Computed values

amorphous InGaZnO4, Ga atom (neighbours O at 1.83, 1.83 and 1.87 Å; nearest metal Zn at 2.91 Å; 2.07 Å from the defect) at an O vacancy holding one H (charge 0; as H on metal; the missing O was bonded to 1 Ga and 3 Zn; nearest metals Zn at 1.7 Å, Zn at 1.9 Å, Ga at 2.1 Å, Zn at 2.2 Å and In at 3.4 Å)
functional: LAK on r²SCAN geometries
remark: a learned potential made the glass; it may ionize in a larger cell; this form is never the stable one in HSE06
l = 0 component of the spin population in the atom's PAW augmentation sphere: 0.024 electrons
α minus β p-electron population in the atom's PAW sphere: 0.041 electrons
d component of the site-projected spin magnetisation (PAW sphere): 0.011 electrons

amorphous oxide with a metal composition of In:Ga:Zn = 3:1:1, O atom (neighbours Ga at 1.85 Å (which has 3 O), Ga at 1.89 Å (4 O), In at 2.24 Å (4 O); 2.6 Å from the defect) at an O vacancy with one H 3.0 Å away (charge 0; as H on metal; the missing O was bonded to 2 In, 1 Ga and 1 Zn; the metals nearest to the vacant site are In at 2.0 Å, In at 2.1 Å, In at 2.5 Å, Zn at 2.6 Å and Ga at 3.2 Å)
functional: HSE06 on r²SCAN geometries
remark: a learned potential made the glass; this form is never the stable one in HSE06
l = 0 component of the spin population in the atom's PAW augmentation sphere: 0.006 electrons
α minus β p-electron population in the atom's PAW sphere: 0.042 electrons